{"formula": "Sn at the Rh(111)/TiN(111) coincidence interface with Ti-terminated TiN", "case": "one impurity atom per 1.00 nm², near-coincidence match of 16:13 surface cells, in-plane rotation 13.9°, misfit accommodated by straining TiN -0.4% and -0.4%", "xc": "GGA-PBEsol", "remark": "the same calculation in r2SCAN missed its lab check; an idealized interface, with no sites tried inside the TiN; the conductor would break within itself first", "ΔW_sep per solute atom (Rice-Wang), solute on the Rh fracture surface, negative for embrittlement [eV]": -1.33}
{"formula": "Mg at the Σ13 symmetric tilt grain boundary of fcc Cu with boundary plane (431) and tilt axis [-111]", "case": "solute concentration at the boundary of 1 atom/0.98 nm²", "xc": "r²SCAN", "remark": "only its sign was checked against measurements", "ΔW_sep per solute atom (Rice-Wang), as-cleaved solute site, negative for embrittlement [eV]": 0.04, "change in work of separation per area, solute retained at the site exposed by cleavage [J/m²]": 0.01}
{"formula": "Pd at the Σ19 (116)[1-10] symmetric tilt grain boundary in bcc Mo", "case": "solute concentration at the boundary of 1 atom/0.61 nm²", "xc": "r²SCAN", "remark": "only its sign was checked against measurements", "effect of solute on work of separation, per solute atom, Rice-Wang (positive = cohesion-enhancing, negative = embrittling), ground-state solute site on either fracture surface [eV]": -0.83, "ΔW_sep (solute at its lowest-energy fracture-surface site) [J/m²]": -0.22}
{"formula": "Bi at the coincidence interface of Cu(111) with Si-terminated 3C-SiC(111)", "case": "one solute atom per 0.72 nm², matched at 13:9 surface cells, rotated by 13.9°, SiC strained by -1.4% and -1.4%", "xc": "r²SCAN", "remark": "this method missed its lab check; an idealized interface, with no sites tried inside the SiC; the conductor would break within itself first", "ΔW_sep per solute atom (Rice-Wang), solute on the Cu fracture surface, negative for embrittlement [eV]": -2.12, "ΔW_sep (solute on the Cu fracture surface) [J/m²]": -0.47}
{"formula": "Pt at the coincidence interface of Ru(0001) with β-Si3N4(0001)", "case": "one impurity atom per 1.58 nm², near-coincidence match of 25:3 surface cells, in-plane rotation 30°, misfit accommodated by straining Si3N4 2.6% and 2.6%", "xc": "RPBE", "remark": "the same calculation in r2SCAN missed its lab check; an idealized interface, with no sites tried inside the Si3N4; the fracture surfaces are metastable; includes a transfer of charge that parted faces wouldn't have", "Rice-Wang strengthening energy per solute atom (positive = strengthening, negative = embrittling), solute remaining on the Si3N4 surface [eV]": 1.44}
{"formula": "Cu substituting for Ni at the coincidence interface of NiAl(110) with Si-terminated 3C-SiC(111)", "case": "one solute atom per 1.16 nm², matched at 10:14 surface cells, rotated by 10.9°, SiC strained by 1.4% and -0.6%", "xc": "GGA-PBEsol", "remark": "the same calculation in r2SCAN missed its lab check; an idealized interface, with no sites tried inside the SiC", "Rice-Wang strengthening energy per solute atom (positive = strengthening, negative = embrittling), solute remaining on the NiAl surface [eV]": -0.14}
{"formula": "Cu_Ni at the NiSi2(111) (Si-terminated)/TiN(111) (Ti-terminated) coincidence interface", "case": "one impurity atom per 0.88 nm², near-coincidence match of 7:12 surface cells, in-plane rotation 10.9°, misfit accommodated by straining TiN -2.8% and -2.8%", "xc": "GGA-PBEsol", "remark": "the same calculation in r2SCAN missed its lab check; an idealized interface, with no sites tried inside the TiN; the conductor would break within itself first", "Rice-Wang strengthening energy per solute atom (positive = strengthening, negative = embrittling), solute remaining on the TiN surface [eV]": 1.37}
{"formula": "Sn at the Ir(111)/TiN(111) coincidence interface with N-terminated TiN", "case": "one impurity atom per 1.02 nm², near-coincidence match of 16:13 surface cells, in-plane rotation 13.9°, misfit accommodated by straining TiN 0.8% and 0.8%", "xc": "RPBE", "remark": "the same calculation in r2SCAN missed its lab check; an idealized interface, with no sites tried inside the TiN", "Rice-Wang strengthening energy per solute atom (positive = strengthening, negative = embrittling), solute remaining on the TiN surface [eV]": -0.63}
{"formula": "Ga segregated to the coincidence interface between Mo(110) and TiN(001)", "case": "one impurity atom per 0.84 nm², near-coincidence match of 12:10 surface cells, in-plane rotation 26.2°, misfit accommodated by straining TiN -1.9% and -4.1%", "xc": "RPBE", "remark": "the same calculation in r2SCAN missed its lab check; an idealized interface, with no sites tried inside the TiN; the fracture surfaces are metastable", "Rice-Wang strengthening energy per solute atom (positive = strengthening, negative = embrittling), solute remaining on the TiN surface [eV]": 1.47}
{"formula": "substitutional Mg on the Rh site at the Σ3 (112)[1-10] symmetric tilt grain boundary of CsCl-type RhAl", "case": "solute concentration at the boundary of 1 atom/0.87 nm²", "xc": "RPBE", "remark": "not checked against measurements", "effect of solute on work of separation, per solute atom, Rice-Wang (positive = cohesion-enhancing, negative = embrittling), ground-state solute site on either fracture surface [eV]": -1.44}
{"formula": "W substituting for Al at the coincidence interface of NiAl(110) with N-terminated wurtzite AlN(000-1)", "case": "one solute atom per 0.93 nm², matched at 8:11 surface cells, rotated by 12.4°, AlN strained by 3.7% and -2.7%", "xc": "GGA-PBEsol", "remark": "the same calculation in r2SCAN missed its lab check; an idealized interface, with no sites tried inside the AlN; the conductor would break within itself first", "Rice-Wang strengthening energy per solute atom (positive = strengthening, negative = embrittling), solute remaining on the NiAl surface [eV]": -0.02}
{"formula": "Σ5 (210)[001] symmetric tilt coincidence-site-lattice boundary in CsCl-type RuAl with Cu occupying the Al site", "case": "solute concentration at the boundary of 1 atom/1.19 nm²", "xc": "r²SCAN", "remark": "not checked against measurements; the host has moments that may be an artifact", "effect of solute on work of separation, per solute atom, Rice-Wang (positive = cohesion-enhancing, negative = embrittling), ground-state solute site on either fracture surface [eV]": -0.20, "ΔW_sep (solute at its lowest-energy fracture-surface site) [J/m²]": -0.03, "surface segregation energy from a substitutional site in bulk RuAl, solute at its most stable site on either fracture surface (negative if bound) [eV]": -0.71}
{"formula": "interstitial B at the coincidence interface of Al-terminated θ-CuAl2(001) with Ti(0001)", "case": "Γ = 1/1.08 atoms/nm², 3:15 interface supercell, twisted by 15°, Ti lattice strained 0.1% and -3.6%", "xc": "r²SCAN", "remark": "this method missed its lab check; an idealized interface, with no sites tried inside the Ti; the partner has distorted; may depend strongly on the coverage; the host has moments that may be an artifact; the interface was relaxed in a higher electronic state; a lower, rearranged form isn't counted; the conductor would break within itself first; the fracture surfaces are metastable", "Rice-Wang strengthening energy per solute atom (positive = strengthening, negative = embrittling), solute remaining on the CuAl2 surface [eV]": 2.09, "change in work of separation per unit area, solute on the CuAl2 fracture surface [J/m²]": 0.31}
{"formula": "In segregant at the Ti-terminated Ru(0001)/TiN(111) coincidence interface", "case": "one impurity atom per 1.01 nm², near-coincidence match of 16:13 surface cells, in-plane rotation 13.9°, misfit accommodated by straining TiN 0.3% and 0.3%", "xc": "r²SCAN", "remark": "this method missed its lab check; an idealized interface, with no sites tried inside the TiN; the conductor would break within itself first", "Rice-Wang strengthening energy per solute atom (positive = strengthening, negative = embrittling), solute remaining on the TiN surface [eV]": -0.89, "change in work of separation per unit area, solute on the TiN fracture surface [J/m²]": -0.14}
{"formula": "Cr at the (21-31) twin boundary in hcp Ru", "case": "one solute atom per 0.93 nm²", "xc": "RPBE", "remark": "only its sign in r2SCAN was checked against measurements", "effect of solute on work of separation, per solute atom, Rice-Wang (positive = cohesion-enhancing, negative = embrittling), ground-state solute site on either fracture surface [eV]": 0.06}
{"formula": "Nb-segregated Ru(0001)/α-quartz SiO2(0001) coincidence interface, O-terminated", "case": "one impurity atom per 0.82 nm², near-coincidence match of 13:4 surface cells, in-plane rotation 13.9°, misfit accommodated by straining SiO2 -0.9% and -0.9%", "xc": "RPBE", "remark": "the same calculation in r2SCAN missed its lab check; an idealized interface, with no sites tried inside the SiO2; may depend strongly on the coverage; the fracture surfaces are metastable; the bare oxygen-rich face may have a lower form", "ΔW_sep per solute atom (Rice-Wang), solute on the Ru fracture surface, negative for embrittlement [eV]": 1.65}
{"formula": "Ta replacing Ru at the coincidence interface of RuAl(110) with O-terminated α-quartz SiO2(0001)", "case": "one impurity atom per 1.26 nm², near-coincidence match of 10:6 surface cells, in-plane rotation 0°, misfit accommodated by straining SiO2 1.1% and -1%", "xc": "GGA-PBEsol", "remark": "the same calculation in r2SCAN missed its lab check; an idealized interface, with no sites tried inside the SiO2; the partner has distorted; the interface was relaxed in a higher electronic state; the conductor would break within itself first; the fracture surfaces are metastable; the bare oxygen-rich face may have a lower form", "Rice-Wang strengthening energy per solute atom (positive = strengthening, negative = embrittling), solute remaining on the RuAl surface [eV]": 0.30}
{"formula": "Ag at the Σ5 (001) twist boundary in face-centred cubic Ir", "case": "solute concentration at the boundary of 1 atom/0.74 nm²", "xc": "r²SCAN", "remark": "only its sign was checked against measurements", "ΔW_sep per solute atom (Rice-Wang), as-cleaved solute site, negative for embrittlement [eV]": -0.90, "change in work of separation per area, solute retained at the site exposed by cleavage [J/m²]": -0.20}
{"formula": "Y at the Cu(111)/TiN(111) coincidence interface with N-terminated TiN", "case": "one impurity atom per 0.66 nm², near-coincidence match of 4:3 surface cells, in-plane rotation 30°, misfit accommodated by straining TiN -2.4% and -2.4%", "xc": "RPBE", "remark": "the same calculation in r2SCAN missed its lab check; an idealized interface, with no sites tried inside the TiN; may depend strongly on the coverage; the two sides sheared, so it depends on the coverage", "ΔW_sep per solute atom (Rice-Wang), solute on the Cu fracture surface, negative for embrittlement [eV]": 1.33}
{"formula": "cobalt substituted on an Si site at the coincidence interface of tetragonal WSi2(110) with Si-terminated 3C-polytype SiC(111)", "case": "one impurity atom per 0.71 nm², near-coincidence match of 4:9 surface cells, in-plane rotation 0.2°, misfit accommodated by straining SiC -1.7% and -2.5%", "xc": "RPBE", "remark": "the same calculation in r2SCAN missed its lab check; an idealized interface, with no sites tried inside the SiC; includes a transfer of charge that parted faces wouldn't have", "Rice-Wang strengthening energy per solute atom (positive = strengthening, negative = embrittling), solute remaining on the SiC surface [eV]": 0.97}
{"formula": "Cu-for-Sc substitution at the Al3Sc(111)‖3C-SiC(111) (Si-terminated) coincidence interface", "case": "one impurity atom per 1.16 nm², near-coincidence match of 4:13 surface cells, in-plane rotation 13.9°, misfit accommodated by straining SiC 4.1% and 4.1%", "xc": "GGA-PBEsol", "remark": "the same calculation in r2SCAN missed its lab check; an idealized interface, with no sites tried inside the SiC; the conductor would break within itself first", "Rice-Wang strengthening energy per solute atom (positive = strengthening, negative = embrittling), solute remaining on the Al3Sc surface [eV]": 0.80}
{"formula": "Mo-segregated Cu(111)/Ru(0001) coincidence interface", "case": "Γ = 1/0.72 atoms/nm², 13:12 interface supercell, twisted by 16.1°, Ru lattice strained -2.7% and -2.7%", "xc": "GGA-PBEsol", "remark": "the same calculation in r2SCAN missed its lab check; an idealized interface, with no sites tried inside the Ru; the conductor would break within itself first", "ΔW_sep per solute atom (Rice-Wang), solute on the Ru fracture surface, negative for embrittlement [eV]": 0.76}
{"formula": "fcc Al Σ11 (332)[1-10] symmetric tilt grain boundary containing Mg solute", "case": "solute concentration at the boundary of 1 atom/1.12 nm²", "xc": "r²SCAN", "remark": "only its sign was checked against measurements", "ΔW_sep per solute atom (Rice-Wang), as-cleaved solute site, negative for embrittlement [eV]": -0.01, "change in work of separation per area, solute retained at the site exposed by cleavage [J/m²]": 0.00}
{"formula": "Ti on the Al site at the Σ11 (113)[1-10] symmetric tilt grain boundary in L1_2 Al3Sc", "case": "solute concentration at the boundary of 1 atom/1.11 nm²", "xc": "RPBE", "remark": "not checked against measurements", "effect of solute on work of separation, per solute atom, Rice-Wang (positive = cohesion-enhancing, negative = embrittling), ground-state solute site on either fracture surface [eV]": 0.20}